Calculated properties

compound	symmetry	theory	calculated band gap in mBJ [eV]
K$_3$CuSb$_2$	P2$_1$, #4	mBJ	1.23